Crystal, Symmetry, Case, Theory, Remark, Result
(010)-oriented monoclinic ZrO2 between two (001)-oriented TiN electrodes with O added at an areal density of 5.5 nm⁻², -, N atom (bonded to 4 Ti at 1.91 to 2.35 Å and 1 La at 2.35 Å; bonded to the added La; 0.3 Å into the electrode from the electrode's outer plane) at La on Ti's site (0.6 Å outside the electrode's outer plane) in a stack, r2SCAN ΔSCF, atoms' shifts narrowly missed their lab check; one small model of the interface, "N 1s core-electron binding energy (CEBE) from the Fermi level, with one-line calibration to experiment 395.85 eV; ΔEB(N 1s) relative to the electrode-interior average without the defect -1.33 eV"
the gas-phase dissociative electron attachment e⁻ + LaCl2(NiPr2) → LaCl2⁻ + NiPr2, -, -, r2SCAN-D4//ωB97X-D3(BJ), not checked against measurements, thermochemical reaction threshold ΔE(0 K) 2.33 eV
SiH3Cl on the Si-terminated (10-12) surface of TaSi2 precovered with 6.5 I/nm², -, lateral cell area: 1.53 nm², RPBE//rev-vdW-DF2, "a rough estimate, and no saddle; the path's top lies elsewhere", "molecular penetration barrier of the covering layer, gas-phase reference 2.62 eV"
OsAl, Pm-3m, "Mn migration by the vacancy mechanism, on Os's site, paired with a vacancy of Os", RPBE on r2SCAN geometries, the same calculation in r2SCAN missed its lab check; an upper bound, activation energy of diffusion at a fixed vacancy concentration 2.71 eV
GaAs (gallium(III) arsenide), -, "pair made of interstitial H and an O substitutional on As, net magnetization 1 μB (q = +1), 0 μB (q = 0), metastable geometry for q = 0", HSE06 hybrid DFT, one charge is never the lowest (negative U); it has rearranged away from the named sites, ΔQ in the one-dimensional configuration coordinate diagram (+1/0) 10.18 amu^½ Å; peak atomic displacement for the +1/0 charge-state pair 0.79 angstrom
amorphous InGaZnO4, -, "Zn atom (with a share of the trapped electrons; neighbours O at 2.03, 2.04 and 2.07 Å; nearest metal In at 2.64 Å; 5.49 Å from the defect) at interstitial H (charge -1; as a hydroxyl; nearest metals Ga at 2.6 Å, Ga at 2.7 Å, In at 2.9 Å, Ga at 3.0 Å and Ga at 3.4 Å)", HSE06 ΔSCF on r2SCAN geometries, "not checked against measurements; a learned potential made the glass; metals trap two of the electrons, and in HSE06 such forms are almost never as stable as charge +1; includes a lasting rearrangement of the glass; without the cell's charged background, about 0.2 eV higher per unit of positive charge", ΔBE(Zn 2p) relative to the Zn mean in the defect-free film 0.32 eV
gaseous MoF5(SMe), -, name: pentafluoro(methanethiolato)molybdenum, ωB97M-V//ωB97X-D3(BJ), not checked against measurements; the ion is at best metastable, adiabatic IP 9.51 eV
MgO, Fm-3m, "vacancy of Mg, net spin 2 μB at charge 0 and 1 μB at charge -1", r2SCAN meta-GGA, less sure for a partly filled level; such values missed their lab check, "effective phonon energy ħΩ in charge state 0, along the 0/-1 configuration coordinate 52 meV; lattice relaxation energy in charge state -1, starting from the relaxed structure of charge state 0 0.52 eV; electron–phonon coupling strength (Huang–Rhys factor) in charge state -1, from the geometry of charge state 0 6.3; effective phonon energy ħΩ in charge state -1, along the 0/-1 configuration coordinate 60 meV; emission bandwidth at 0 K for electron capture by a center of charge 0 0.50 eV"
bare TiN(100), -, "Zr atom (in Cl3Zr; bonded to 3 Cl, and to N of the surface) of the adsorbed product of the step ZrCl4 → ZrCl3* + Cl*, coverage 0.86 per nm²", RPBE ΔSCF on r2SCAN+rVV10 geometries, not checked against measurements; the product may have lower forms; less sure for a transition metal in a compound, XPS chemical shift of Zr 3d5/2 vs. Zr bonded to 4 Cl in ZrCl4(g) (adsorbate-free surface work function added) -6.16 eV
rutile titania, -, "Pt substitutional on Ti, total spin moment of 1 μB in the +1 charge state and 0 μB in the 0 charge state", DD-r2SCAN, depends on the cell's size; such values missed their lab check, "vertical photoluminescence energy for electron capture at charge +1 1.88 eV; vertical excitation energy from the defect level to the CBM, initial charge state 0 3.41 eV"
gas-phase ligand-exchange reaction RuCl4 + SiH(CH3)3 → RuHCl3 + SiCl(CH3)3, -, -, ωB97X-D3(BJ), -, r(Si-H) for the reacting bond of reactant 2 1.49 angstrom; BO_Mayer(Si–H) of the reacting bond in reactant 2 0.94; Hirshfeld charge of the silicon atom in the second reactant 0.36 e
Ru2Al3, I4/mmm, "interstitial Br, under 1 bar each of HBr and H2, if no compound forms", r2SCAN+rVV10 on rescaled r2SCAN geometries, "not checked against measurements; the small cell strains the interstitial, raising its energy", base-10 logarithm of the solid solubility of bromine at 100 °C in atoms per matrix atom -96.6; base-10 logarithm of the solid solubility of bromine at 400 °C in atoms per matrix atom -56.2; base-10 logarithm of the solid solubility of bromine at 800 °C in atoms per matrix atom -37.5
otherwise clean Si0.75Ge0.25(001)-2×1, -, "band of the bend of SiH bonded to Ge and two Si (mixed with the bend of SiH bonded to three Si; 2 modes per cell) at the reacting site before the step H* + H* → H2(g) (at the two atoms of one dimer (Si-H and Si-H)), A_cell = 2.4 nm²", rev-vdW-DF2, -, ω_harm (intensity-weighted mean) 584 cm⁻¹
intermediate state in Si-N bond cleavage by H2PO4⁻(aq) in SiCN represented by the cluster Si(CH3)(OH)2-NHSiH3, -, "3 further explicit waters, etchant at 1 mol/L, associative path; at this point: adduct", ωB97M-V/SMD//B3LYP-D4, -, Si(central)–N(leaving) Wiberg index 0.33; intrinsic atomic orbital partial charge on the central silicon atom 1.75 e; q_IAO(leaving N) -0.94 e
"a rearranged form of hydroxylated tetragonal SrTiO3(001), SrO-ended, with OH that bridge two Sr and lattice OH, after adsorbing 3.3 HF per nm²", -, 1.21 nm² cell, r2SCAN+rVV10, -, mean net atomic charge (Bader) of added H with 1 O neighbors 0.65 e; mean H-O bond distance for added H coordinated to 1 O 0.991 angstrom
V_S+NH defect near the interface of a-HfO2 on single-layer MoS2, -, "distance to interface 1 = 1.5 Å, in 1L-MoS2", r2SCAN+rVV10, one site in one model; the passivant doesn't stay bonded at the defect; includes a wider rearrangement of the stack; not checked against measurements, "BE relative to a free NH radical (positive = bound), charge state 0 initial and final 6.66 eV; binding energy (positive if bound) relative to a free NH radical (Fermi level at the VBM of monolayer MoS2) 7.19 eV; binding energy (positive if bound) relative to a free NH radical (Fermi level at mid-gap of monolayer MoS2) 6.66 eV"
bare Nb(110), -, "ordered monolayer of the carboxylic acid C9H18O2 (R-COOH → RCOO* + ½ H2, R = octyl), 4.34 molecules per nm², 1 per cell", rev-vdW-DF2, "not checked against measurements; a carboxylate has bent over, and binds through its carbon too", "average reaction energy per adsorbate (uncoated surface and gas as reference, negative = favourable) -3.75 eV; monolayer formation energy per unit area from the uncoated surface and the gas (negative if favourable) -16.3 eV/nm²"
isolated Co adatom on a pseudomorphic Cu monolayer on Pt(111), -, -, r2SCAN+rVV10, not checked against measurements; it's partly embedded in the top layer; the added element's arrangement is assumed, "Ed (hopping, easiest direction) 0.079 eV; surface exchange barrier 0.133 eV"
S_Si with additional H near the interface of HfO2/SiO2 on strained Si0.75Ge0.25(001) (strained to Si), -, "depth 2.5 Å in Si0.75Ge0.25 from interface 1, upper Si0.75Ge0.25(001)/SiO2 interface", HSE06 hybrid DFT, one site in one model; this method missed its lab check, energy of the +1/0 transition level relative to the valence-band edge of Si0.75Ge0.25 0.72 eV
a bilayer of ZrSSe (S-Zr-Se from the bottom) on ZrSe2 in AbC BcA stacking, -, "sites lettered from the bottom, anions in capitals, strained to a common lattice", optB86b-vdW, not checked against measurements, calculated Eg 0.2 eV
SiH2Cl adsorbed on Ru/Si-terminated CsCl-type RuSi(110) precovered with 14.4 Si per nm², -, lateral cell area: 0.97 nm², r2SCAN+rVV10//rev-vdW-DF2, the same calculation in rev-vdW-DF2 missed its lab check on clean surfaces; the surface itself rearranges, "formation energy relative to SiH4(g), HCl(g) and H2(g) -1.21 eV; adsorption energy relative to that on the clean surface (positive = destabilized) 1.17 eV"
C (carbon), "Fd-3m, No. 227", "oxygen interstitial at the Lomer edge dislocation, Burgers vector 1/2⟨110⟩, line along ⟨110⟩, glide plane (001), core structure: 5/7 ring, one defect per 10.1 Å of line", HSE06 on r2SCAN geometries, not checked against measurements; the crystal between the cell's cores is strongly sheared, "lowest-formation-energy charge state in the dislocation core, EF at midgap 0.00 e; ground-state charge of the defect in bulk material away from the dislocation, EF at the middle of the band gap 0.00 e"
gaseous GaMe2(hmds)⁺, -, "doublet, cation of: (bis(trimethylsilyl)amido)dimethylgallium", ωB97X-D3(BJ), -, zero-point energy correction 8.222 eV
pristine (10-10) face of AlN, -, "ordered monolayer of the alcohol C10H5F17O (R-OH → RO* + H*, R = 1H,1H,2H,2H-perfluorodecyl, H* on a surface anion), packing density 3.24 molecules/nm², 1 per supercell", BEEF-vdW on rev-vdW-DF2 geometries, not checked against measurements, "average reaction energy per adsorbate (uncoated surface and gas as reference, negative = favourable) -3.88 eV"
As dangling bond (back-bonded to two Ga and one In) with added H near the Al2O3/In0.5Ga0.5As(110) interface, -, "depth 0.6 Å in In0.5Ga0.5As from interface 1, upper In0.5Ga0.5As(110)/Al2O3 interface", HISS, one site in one model; a metastable level in HSE06; a lower structure may be missing; the carrier is trapped on other atoms nearby; the same calculation in HSE06 missed its lab check, energy of the +1/0 transition level relative to the valence-band edge of In0.5Ga0.5As 0.00 eV
protonolysis reaction In(OH)Cl2(g) + H2O(g) → In(OH)2Cl(g) + HCl(g), -, -, PBE0-D3(BJ)//ωB97X-D3(BJ), -, enthalpy change from reactants to products at 298 K 83.0 kJ/mol
SiC (silicon carbide), "F-43m, No. 216", "tensile loading in the [221] direction, uniaxial stress state", r2SCAN meta-GGA, -, lateral strain ε_lat normal to the plane containing the load axis and [1-10] at 15% longitudinal tensile strain -3.1 %; lateral strain ε_lat normal to the plane containing the load axis and [1-10] at 17.5% longitudinal tensile strain -3.3 %; lateral strain ε_lat normal to the plane containing the load axis and [1-10] at 18.1% longitudinal tensile strain -3.4 %; lateral strain ε_lat normal to the plane containing the load axis and [1-10] at 18.8% longitudinal tensile strain -3.4 %; lateral strain ε_lat normal to the plane containing the load axis and [1-10] at 20% longitudinal tensile strain -3.4 %
Al(CH3)2Cl···(CH3)3CNH2 reactant complex on the gas-phase protonolysis pathway to Al((CH3)3CNH)(CH3)2 + HCl, -, S = 0, ωB97X-D3(BJ), -, molar entropy at 298 K and 1 bar referenced to the isolated reactants -184.3 J/(mol K); sum of Hirshfeld charges on the atoms of the first reactant -0.35 e
polar orthorhombic hafnium dioxide, "Pca21, No. 29", "pair made of a Ta substitutional on Hf and a Sr substitutional on Hf, charge -2, spin 1/2, about C1 symmetry, nucleus: O with 1 Ta at 2.05 Å and 2 Hf at 2.12 to 2.16 Å, 2.05 Å from the atom with the most spin", DD-PBE0 on HSE06 geometries, the electron may be partly the host's own, Fermi contact hyperfine coupling a_iso of ¹⁷O 3.53 MHz; anisotropic ¹⁷O hyperfine coupling constant b (A∥ = a + 2b) -4.13 MHz; ¹⁷O quadrupole coupling constant 2.55 MHz; Voronoi spin population of the atom 0.043 electrons
TiAl3, I4/mmm, "He trapped at a vacancy of Al, the lowest of the inequivalent Al sites", r2SCAN meta-GGA, not checked against measurements, log10 of the vacancy concentration per host atom required to trap 50% of the He at 100 °C -36.0; log10 of the vacancy concentration per host atom required to trap 50% of the He at 400 °C -20.4; log10 of the vacancy concentration per host atom required to trap 50% of the He at 800 °C -13.2
YAG (Y3Al5O12), Ia-3d, interstitial Pd, HSE06 hybrid DFT, a lower state may be missing; this method missed its lab check on levels, 0–0 transition energy for hole capture starting from charge state 0 3.37 eV; relaxation energy for hole capture in charge state 0 1.34 eV; average vibrational quantum for hole capture by a center of charge 0 61 meV; classical hole capture barrier (q = 0) 0.76 eV; emission peak energy for radiative hole capture in charge state 0 2.02 eV; emission bandwidth at 300 K for hole capture by a center of charge 0 0.74 eV
"heavily calcium-doped InAs (F-43m, 1.1×10²¹ dopant atoms/cm³ on 6.25% of the indium sites)", -, "neutral dopants in a periodic supercell, lattice constants fixed at the undoped r2SCAN+rVV10 values, without SOC", r2SCAN meta-GGA, the same calculation in HSE06 missed its lab check, calculated dopant-induced band-gap change ΔEg between host-derived band edges 0.254 eV